Simulation summary

crystal	symmetry	theory	mean imaginary part of the interband dielectric function from 800 to 2500 nm
Pd<sub>12</sub>PtZn<sub>3</sub>	No. 123	DFT-r2SCAN	51
LaZn<sub>3</sub>Ga<sub>2</sub>	No. 12	DFT-r2SCAN	38
HfPdSb	Pnma	DFT-r2SCAN	26
Ba<sub>2</sub>SrIn<sub>2</sub>Bi<sub>4</sub>	No. 12	r2SCAN+rVV10	9.2
Zr2Au2Zn15	R-3m	DFT-r2SCAN	43
V<sub>2</sub>CrPtN	No. 123	DFT-r2SCAN	35
TiNb<sub>2</sub>Ga	No. 123	DFT-r2SCAN	47
AgMnS2	P63/mmc	DFT-r2SCAN	4.9
Zr6RuTe2	P-62m	DFT-r2SCAN	38
Y2Ru5AlSi2	P4/mbm	DFT-r2SCAN	21
Ca<sub>2</sub>MgNi<sub>4</sub>P<sub>3</sub>	No. 115	DFT-r2SCAN	25
Ti<sub>3</sub>Ni<sub>2</sub>Rh	No. 123	DFT-r2SCAN	46
MgPd<sub>4</sub>PtAs	No. 123	DFT-r2SCAN	38
Ta2Co2RuIrZn2	P-4m2	DFT-r2SCAN	24
ScPtAg<sub>2</sub>	No. 139	DFT-r2SCAN	11
BaAsN	No. 12	r2SCAN+rVV10	3.7
PdCu<sub>2</sub>	No. 12	DFT-r2SCAN	22
TaNb<sub>4</sub>W<sub>3</sub>	No. 53	DFT-r2SCAN	21
Ti5Pd5Cu2	C2/m	DFT-r2SCAN	43
TiCoNi2	I4/mmm	DFT-r2SCAN	27
LiRhH<sub>3</sub>	No. 221	DFT-r2SCAN	4.0
YCo<sub>2</sub>AlC	No. 63	DFT-r2SCAN	28
Sc<sub>3</sub>Rh<sub>4</sub>Si<sub>4</sub>	No. 71	DFT-r2SCAN	29
MgRh<sub>4</sub>Zn<sub>2</sub>Si	No. 123	DFT-r2SCAN	19
Sr<sub>2</sub>AlSn	No. 11	DFT-r2SCAN	9.4
MnRh<sub>4</sub>In<sub>3</sub>	No. 123	DFT-r2SCAN	26
Ti<sub>3</sub>ZnO	No. 63	DFT-r2SCAN	29
Zr<sub>2</sub>Cu<sub>2</sub>Sn	No. 127	DFT-r2SCAN	36
Pd<sub>7</sub>Te<sub>3</sub>	No. 12	DFT-r2SCAN	43
ThRe4P2	Cmmm	DFT-r2SCAN	15
Ta<sub>2</sub>MoPd	No. 123	DFT-r2SCAN	33
Ti<sub>5</sub>Ru<sub>6</sub>As	No. 71	DFT-r2SCAN	20